Computed values

| crystal | symmetry | system | theory | remark | highest Γ-point phonon frequency [1/cm] |
|---|---|---|---|---|---|
| ScAgZn<sub>2</sub> | F-43m, #216 | - | GGA-PBEsol | without LO-TO splitting | 241 |
| Li2OsCl6 | R-3 | - | rVV10 | without LO-TO splitting | 326 |
| Li<sub>2</sub>SnGeSe<sub>3</sub>S | Cm, #8 | - | GGA-PBEsol | without LO-TO splitting | 373 |
| ordered W<sub>0.5</sub>Mo<sub>0.5</sub>Pt | Pmm2, #25 | - | GGA-PBEsol | without LO-TO splitting | 219 |
| ordered Mg<sub>0.5</sub>Cd<sub>0.5</sub>O | R-3m, #166 | +2.4% biaxial strain in the (0001) plane | GGA-PBEsol | without LO-TO splitting | 472 |
| Sc<sub>2</sub>Pd<sub>2</sub>Zn | Immm, #71 | - | GGA-PBEsol | without LO-TO splitting | 264 |
| InAl<sub>2</sub>B<sub>2</sub>N<sub>5</sub> | Imm2, #44 | +1.5% uniaxial strain along [001] | MACE-MPA-0+D3(BJ) (machine-learned potential) | without LO-TO splitting | 893 |
| AlBiSe | P21/m | +2.4% uniaxial strain along [010] | r²SCAN+D3(BJ) | without LO-TO splitting | 388 |
| Y2Zn4AlGa3 | C222 | - | r²SCAN | without LO-TO splitting | 293 |
| ordered Mg<sub>0.6</sub>Zn<sub>0.2</sub>Cd<sub>0.2</sub> | Imm2, #44 | at 1.5 GPa | PET-OMat-S (machine-learned potential) | without LO-TO splitting | 282 |
| Cd<sub>2</sub>ZnS<sub>2</sub>Te | P3m1, #156 | - | BEEF-vdW | without LO-TO splitting | 277 |
| BaAg<sub>2</sub>P<sub>4</sub> | Fddd, #70 | - | r²SCAN | without LO-TO splitting | 448 |